Calculated properties

BeSiP2 (space group R3m), (11-20) surface, 5.4 Å film; PET-OMat-S (machine-learned potential); specific surface energy 1.0 J m⁻²
ordered PbSe₀.₅S₀.₅, isolated sheet; DFT-PBE (remark: doubtful: the cell and its end members may not have kept one structure); enthalpy of mixing from the two-dimensional end members PbSe and PbS of the same structure type 9.091 meV/atom
HfZrO4 (space group P21), (100) surface, 10.1 Å film; DFT-PBEsol; ionisation energy 7.1 eV
Sr₃AsBr₃ (space group Pm-3m), neutral native Br interstitial, 28-atom host supercell, chemical potentials taken from the elemental phases; rVV10 (remark: doubtful: it includes the strain energy of another functional's geometry); formation energy -1.4 eV